DFT results

[DFT-PBEsol] Mg2TiSnO6 [R3], -2.4% biaxial strain in the (10-10) plane: electron effective mass m* = 0.80 m_e
[PBE+U] Gd3Pd4Si4 [Immm, #71]: E_f = -0.90 eV per atom
[PBE0] B20 CoSi [P2_13, #198]: calculated lowest direct band-gap energy E_dir = 0.467 eV
[MACE-MPA-0 (machine-learned potential)] PbHgZnS3 [P3m1, #156]: volume = 27.0 Å³/atom
[MACE-MPA-0 (machine-learned potential)] ordered NiGe0.5Si0.5 [Pmc2_1, #26], -2.4% biaxial strain in the (001) plane: E_strain = 8.726 meV/atom, average in-plane stress (σxx + σyy)/2 (tensile > 0) = -4.622 GPa
[DFT (LDA)] Al3B5C [Amm2, #38]: mean density of states in a window of roughly ±0.2 eV centred on EF = 0.171 states/eV per atom
[PW91] CoWP [Pnma, #62], +2% uniaxial strain along [010]: mean density of states in a window of roughly ±0.4 eV centred on EF = 0.634 states/eV per atom, E_strain = 3.287 meV/atom, σ_uniaxial (tensile > 0) = 4.693 GPa
[DFT-PBE] Hf2TiNb2N5 [I4mm, #107]: volume = 11.0 Å³/atom